DFT results

When an N dangling bond (backed by two Si) near the interface of Si3N4 on the polar faces of GaN (3.3 Å into the amorphous Si3N4 from interface 1, the Ga face, (0001), of GaN against Si3N4) is calculated with HSE06 (remark: one site in one model; the glass itself may hold the carrier; the defect moves or rebonds away from this site; this method missed its lab check; includes rebonding), the vertical level above valence band of GaN (charge 0 to -1) is 2.53 eV and the mass-weighted displacement ΔQ between the charge states (0/-1) is 5.3 amu^½ Å.

When the reaction MeSO3H → O3SMe* + H* (by O-H scission, opening one of the surface's Si-O bonds; MeSO3H = methanesulfonic acid) on amorphous SiO2 with 4.1 OH per nm² (1.45 nm² cell) is calculated with r2SCAN+rVV10 (remark: one patch of a glass that a learned potential made; the slab has a lower form), the H-O distance at the transition state (a bond that the reaction forms) is 1.07 Å, the O-Si distance at the transition state (a bond that the reaction forms) is 2.00 Å, the O-H distance at the transition state (a bond that the reaction breaks) is 1.42 Å, the O-Si distance at the transition state (a bond that the reaction breaks) is 1.83 Å and the lower bound on the transition state's imaginary frequency is 64 cm-1.

We ran HSE06 on r2SCAN geometries on an O atom (bonded to 2 In and 2 Zn; 3.76 Å from the defect) at an O vacancy holding two H (charge +2; as one H on metal and a hydroxyl; the missing O was bonded to 1 In, 1 Ga and 2 Zn; nearest metals In at 2.0 Å, Zn at 2.2 Å, Zn at 2.4 Å, Ga at 2.6 Å and Zn at 3.5 Å) in amorphous mixed oxide of indium, gallium and zinc in the atomic proportions 1:1:2 (remark: such values missed their lab check; a learned potential made the glass; includes a lasting rearrangement of the glass) and found that its quadrupole coupling C_Q of ¹⁷O is 1.99 MHz.

We ran rev-vdW-DF2 on CO adsorbed on N-terminated ε-TaN(10-11) (remark: this method missed its lab check on binding energies) and found that its harmonic free energy of adsorption at 10 Pa (200 °C) is -0.72 eV, its harmonic free energy of adsorption at 10 Pa (300 °C) is -0.46 eV and its harmonic free energy of adsorption at 10 Pa (400 °C) is -0.21 eV.